Simulation summary

SiTe (space group Cmc21) | HSE06+D3(BJ) | computed bandgap energy: 1.15 eV; vs lab value: SiTe (amorphous): optical gap 1.24 eV (mobility edge to mobility edge transition, pump-probe reflectivity)
AsFe, thin film exposing the (001) face, ~9 Å thick, outermost As replaced by P | HISS | computed bandgap energy: 0.00 eV
In2Te (space group P-3m1), (0001) facet, 22.1 Å slab | r²SCAN | computed bandgap energy: 0.00 eV
AgCo3Ir2 (space group Pmm2) | GAM | computed bandgap energy: 0.00 eV
Al5AuPtSr (space group Imm2), (100) facet, 6.2 Å slab | GGA-PBEsol | computed bandgap energy: 0.00 eV
B4V3 (space group Immm), (010) facet, 6.0 Å slab | HSE | computed bandgap energy: 0.00 eV
Na2PtS2 (space group Immm) | HSE | computed bandgap energy: 1.79 eV
MoTa (space group P4mm) | r²SCAN+SOC | computed bandgap energy: 0.00 eV